DFT results

DFT (r2SCAN) gives Zr4W2Al3C3 (space group C2/c) a volume per atom of 15.4 Å³/atom.
r2SCAN+U gives Ca2TaMoO6 (space group C2/m) a shear modulus of elasticity of 80.0 GPa, an E-modulus of 208 GPa, a Poisson's ratio of 0.30, a density ρ of 6.07 g cm⁻³, an incompressibility K of 175 GPa and a Ranganathan–Ostoja-Starzewski anisotropy index of 0.76.
r2SCAN+rVV10 predicts that AcPuSe2 (space group R-3m) has an E_form of -2.03 eV/atom.
DFT (r2SCAN) gives BaCu(PO4)Cl (space group P212121) an E_form of -2.34 eV/atom.
DFT (r2SCAN) gives Sr2Al7Sn (space group P-4m2) a resistivity × MFP, worst axis of 90.1 ×10⁻¹⁶ Ω m².
DFT (r2SCAN) gives BaCuCrSe3 (space group P21/m) an electron DOS mass mde of 4.0 mₑ, an effective density of states in the conduction band at 300 K of 2e+20 per cm³, a CB1–CB2 separation within the CBM spin channel of 0.00 eV, a valence-band hole effective mass of 0.94 mₑ, a hole density-of-states effective mass of 2.1 mₑ and a NV (300 K) of 7.8e+19 per cm³.
DFT (r2SCAN) gives K2CdP2O7 (space group C2/c) a main component Vzz of the EFG tensor at P of 6.57 ×10²¹ V/m² and an EFG asymmetry parameter η at the P site of 0.15.
r2SCAN+rVV10 gives Tl4Y3BiS8 (space group R-3m) a conduction-band effective mass of 0.40 mₑ.
DFT (r2SCAN) predicts that NbNi4Al5 (space group P4/mmm) has an absorptive part of the interband relative permittivity at 3 eV of 12 and an absorptive part of the interband relative permittivity at 5 eV of 9.8.
DFT (r2SCAN) predicts that CaAlTaO5 (space group C2/c) has a rate of change of the band gap with pressure of 11.2 meV/GPa, a theoretical ∂Eg/∂(ln V) of -1.26 eV, a theoretical volume deformation potential of the minimum direct band gap of -0.66 eV and an incompressibility K of 112 GPa.
DFT (r2SCAN) gives SrMg3(P2O7)2 (space group P21/c) a conduction-band effective mass of 0.50 mₑ.
DFT (r2SCAN) gives Ag8Se (space group I4/mmm) a plasma energy ħω_p of 3.93 eV, a r.m.s. Fermi speed of 6.74 ×10⁵ m/s, a ρλ of 23.0 ×10⁻¹⁶ Ω m², a plasma frequency along the direction where it is lowest of 3.80 eV, a plasma frequency along the direction where it is highest of 3.99 eV and a ρ × λ (best axis) of 21.9 ×10⁻¹⁶ Ω m².